DFT results

Compound & Space group & Case & Theory & Remark & Isotropic ¹⁷⁷Hf hyperfine coupling a [MHz] & Axial ¹⁷⁷Hf hyperfine coupling b (A∥ = a + 2b) [MHz] \\
\hline
monoclinic hafnia & - & nearest-neighbor Ba_Hf–Cu_i pair, charge 0, spin 1/2, about C1 symmetry, nucleus: Hf with 7 O at 2.06 to 2.22 Å and 1 Cu at 2.55 Å, 2.55 Å from the atom with the most spin & PBEsol on HSE06 geometries & hardly checked against measurements for such a metal; the isotropic part lacks core polarization & -5.50 & -0.21 \\
HfZrO4 (HZO) & Pc & nearest-neighbor F_O–La_Hf pair, polar orthorhombic phase, Hf and Zr in alternate (001) planes, charge +1, spin 1/2, on the O site with 1 Hf and 2 Zr at a mean 2.11 Å, about C1 symmetry, nucleus: Hf with 7 O at 2.02 to 2.27 Å, 2.1 Å from the atom with the most spin & HSE & a lower, rearranged state exists; the isotropic part lacks core polarization & -25.7 & -0.84 \\
HfSiO4 (hafnium silicate) & I4_1/amd & nearest-neighbor P_Si–Ti_Hf pair, charge -3, spin 1, about C1 symmetry, nucleus: Hf with 8 O at 2.11 to 2.35 Å, 3.55 Å from the atom with the most spin & r2SCAN on HSE06 geometries & hardly checked against measurements for such a metal; the isotropic part lacks core polarization & 4.67 & -0.14 \\